formula & space group & case & theory & remark & result \\
\hline
U-Co-Zn-Al compound U₄Co₄ZnAl & P4/m, no. 83 & - & r²SCAN & - & density 12.41 g/cm³; energy above competing phases 120 meV/atom; cohesive energy 4.67 eV/atom; states at Fermi level 1.00 per eV per atom \\
Co₅AlSi₂ (cobalt aluminum silicide) & Pbam, no. 55 & - & PBEsol+DMFT at 600 K with a fixed double counting, paramagnetic & - & paramagnet's gap by DMFT 0.0 eV; mass enhancement by DMFT 1.60; electronic heat capacity coefficient γ by DMFT, per formula unit 36.5 mJ/(mol K²); largest instantaneous local moment along one axis by DMFT 1.42 μB; paramagnet's largest lasting local moment along one axis by DMFT 0.34 μB \\
V₄MnNiIrSn & P4/nmm, no. 129 & - & r²SCAN & - & largest atomic moment 3.53 μB; magnetisation 0.15 T; size of the spin polarisation at Fermi level 40 % \\
V-Mn-Fe compound V₄MnFe₃ & Im3̄m, no. 229 & - & r²SCAN & - & volume 13 Å³/atom \\
Ge₃SiO₈ & Cmmm, no. 65 & - & r2SCAN, from the elastic constants & - & longitudinal sound speed of a polycrystal 9.15 km/s; shear sound speed of a polycrystal 5.33 km/s; Debye temperature from the elastic constants 836 K \\
Ca₄V₃O₇ (calcium vanadium oxide) & R3̄m, no. 166 & - & r2SCAN+U & - & energy of formation -2.8 eV/atom \\
Mn₃FeBe₂B₄ (manganese iron beryllium boride) & Amm2, no. 38 & - & r²SCAN & - & volume 8 Å³/atom \\
BaLaFeMoO₆ & P2₁/m, no. 11 & transition: Néel & r2SCAN+U fit to orders, Monte Carlo & - & Néel temperature by the fit to orders 280 K \\
AlGe & Cmcm & - & r²SCAN & - & density 3.98 g/cm³; cohesive energy 3.64 eV/atom; states at Fermi level 0.31 per eV per atom \\
BaSeS₂ & P4̄2₁m, no. 113 & (211) face & r2SCAN+rVV10 & - & surface energy 0.6 J/m2 \\
Zn2Ga3Ge5 & P-3m1 & - & r²SCAN & - & energy of formation 0.1 eV/atom \\
Hf₅Ti₂B₂ (hafnium titanium boride) & Pmn2₁, no. 31 & - & r²SCAN & - & net moment 0.0 μB/atom \\
Ga5BiP4 & Pmm2 & - & r2SCAN+rVV10 & - & density 5.25 g/cm³; energy above competing phases 103 meV/atom; cohesive energy 3.50 eV/atom; states at Fermi level 0.13 per eV per atom \\
In₃C₂ (indium carbide) & Pmmm, no. 47 & - & r²SCAN & - & energy of formation 0.2 eV/atom \\
KGd4H3Br8 & Pmm2 & - & r²SCAN & - & bulk modulus 17 GPa \\
W-Ru-Cd compound W₃Ru₃Cd & Cm, no. 8 & - & r²SCAN & the magnetic order is undecided & net moment 0.0 μB/atom \\